First-principles data

| crystal | space group | case | theory | result |
|---|---|---|---|---|
| Cs3FeBr5 | I4/mcm | Bi on the Fe site, 1/4 substitution | hybrid DFT (HSE06) | calculated energy gap between occupied and unoccupied states 1.730 eV; total spin moment ms of the cell 13 μB; largest local spin magnetic moment μ_spin 3.628 μB |
| AgIn3P2Se2 | P-4m2 | Pb on the In site (next to 4 P), 1/12 substitution | DFT (r2SCAN) | calculated energy gap between occupied and unoccupied states 0.000 eV |
| In2Ga5P3Sb4 | R3m | - | PBEsol+D3(BJ) | calculated energy gap between occupied and unoccupied states 0.000 eV |
| TlHgInCl6 | P312 | neutral interstitial H, 27-atom host supercell | DD-RSH-CAM | calculated energy gap between occupied and unoccupied states 2.369 eV; total spin moment ms of the cell 1 μB; largest local spin magnetic moment μ_spin 0.474 μB |
| indium monoarsenide (InAs) | - | Cl on the As site, 1/16 substitution | DFT (PBEsol) | calculated energy gap between occupied and unoccupied states 0.000 eV |
| Rb2PdN2O4Cl2 | Cmce | neutral Cu interstitial, 44-atom cell | hybrid DFT (HSE06) | calculated energy gap between occupied and unoccupied states 1.118 eV; total spin moment ms of the cell 1 μB; largest local spin magnetic moment μ_spin 0.267 μB |
| Ga6NP5 | P3m1 | - | PBEsol+D3 | calculated energy gap between occupied and unoccupied states 0.000 eV |
| In3AlAsSb3 | Pmm2 | - | MS0 | calculated energy gap between occupied and unoccupied states 0.033 eV |
| CdHg2ZnTe4 | P-4m2 | Sb substituting for Cd, 1 in 4 | AM05 | calculated energy gap between occupied and unoccupied states 0.000 eV |
| Cd4Hg3S5Se2 | Cm | - | AM05 | calculated energy gap between occupied and unoccupied states 0.041 eV |
| ordered Cd0.5Zn0.5O | Cm | - | DFT (LDA) | calculated energy gap between occupied and unoccupied states 0.000 eV |
| Mo8Cr4S8AsSe15 | P3m1 | - | HSE12s | calculated energy gap between occupied and unoccupied states 0.000 eV; largest local spin magnetic moment μ_spin 2.920 μB |